Calculated properties

formula, symmetry, functional, result
MoC2, P63/mmc, DFT-r2SCAN, density 7.406 g/cm^3; mean nearest-neighbor separation 1.814 Å; lattice constant a 2.720 Å; c-axis lattice parameter 16.80 Å; average C-site bond length (3 nearest neighbors) 1.656 Å
TiNbCu4, F-43m, DFT-PBEsol, density 8.252 g/cm^3; mean nearest-neighbor separation 2.549 Å; lattice constant a 6.825 Å; average Cu-site bond length (6 nearest neighbors) 2.413 Å
ordered Sn0.5Ge0.5S, P4/mmm, DFT-r2SCAN, density 4.780 g/cm^3; mean nearest-neighbor separation 2.808 Å; lattice constant a 3.975 Å; c-axis lattice parameter 5.616 Å; average S-site bond length (6 nearest neighbors) 2.810 Å
NbTiPb2O6, P4/mmm, DFT-PBE, density 8.264 g/cm^3; mean nearest-neighbor separation 2.157 Å; lattice constant a 4.029 Å; c-axis lattice parameter 8.060 Å; average Pb-site bond length (12 nearest neighbors) 2.852 Å